La2SiP4 (P21/m) by DFT (r2SCAN) -> states at the Fermi level 0.16 per eV per atom